Computed values

AgIBr [P-1]
functional: r²SCAN+rVV10
mean Bader basin volume V_Bader of Ag: 20.1 Å³
mean Bader basin volume V_Bader of I: 39.8 Å³
mean Bader basin volume V_Bader of Br: 30.9 Å³

Bi2Mg [P4/nmm]
functional: r²SCAN+rVV10
mean Bader basin volume V_Bader of Mg: 8.8 Å³
mean Bader basin volume V_Bader of Bi: 41.5 Å³

Ti3CTe3 [P21/m]
functional: r²SCAN
mean Bader basin volume V_Bader of Ti: 10.4 Å³
mean Bader basin volume V_Bader of C: 15.3 Å³
mean Bader basin volume V_Bader of Te: 34.1 Å³

In3Cu2Zr3 [P-62m]
functional: r²SCAN
mean Bader basin volume V_Bader of Zr: 16.2 Å³
mean Bader basin volume V_Bader of Cu: 17.9 Å³
mean Bader basin volume V_Bader of In: 24.1 Å³

C2H9N4O4PS [P-1]
functional: r²SCAN+rVV10
mean Bader basin volume V_Bader of C: 6.0 Å³
mean Bader basin volume V_Bader of H: 2.4 Å³
mean Bader basin volume V_Bader of P: 2.9 Å³
mean Bader basin volume V_Bader of O: 16.9 Å³
mean Bader basin volume V_Bader of N: 16.1 Å³
mean Bader basin volume V_Bader of S: 33.4 Å³

Cu2PdBa2 [C2/m]
functional: r²SCAN
mean Bader basin volume V_Bader of Ba: 29.8 Å³
mean Bader basin volume V_Bader of Pd: 28.6 Å³
mean Bader basin volume V_Bader of Cu: 25.3 Å³

Ru6TaHf5 [Immm]
functional: r²SCAN
mean Bader basin volume V_Bader of Hf: 12.7 Å³
mean Bader basin volume V_Bader of Ta: 14.2 Å³
mean Bader basin volume V_Bader of Ru: 20.3 Å³

Bi2MnRhO8 [Cmmm]
functional: r²SCAN
mean Bader basin volume V_Bader of Bi: 13.5 Å³
mean Bader basin volume V_Bader of Mn: 7.3 Å³
mean Bader basin volume V_Bader of Rh: 12.3 Å³
mean Bader basin volume V_Bader of O: 12.4 Å³

AuScSe2 [R-3m]
functional: r²SCAN+rVV10
mean Bader basin volume V_Bader of Au: 31.6 Å³
mean Bader basin volume V_Bader of Sc: 10.6 Å³
mean Bader basin volume V_Bader of Se: 30.1 Å³

AlAu2Cu4 [Cmmm]
functional: r²SCAN
mean Bader basin volume V_Bader of Cu: 12.5 Å³
mean Bader basin volume V_Bader of Au: 21.2 Å³
mean Bader basin volume V_Bader of Al: 6.7 Å³

Rh3NiK2F12 [R-3m]
functional: r²SCAN+U
mean Bader basin volume V_Bader of K: 22.9 Å³
mean Bader basin volume V_Bader of Ni: 8.7 Å³
mean Bader basin volume V_Bader of Rh: 12.9 Å³
mean Bader basin volume V_Bader of F: 14.5 Å³

AuNiZr4 [P4/mcc]
functional: r²SCAN
mean Bader basin volume V_Bader of Zr: 18.9 Å³
mean Bader basin volume V_Bader of Ni: 19.2 Å³
mean Bader basin volume V_Bader of Au: 24.1 Å³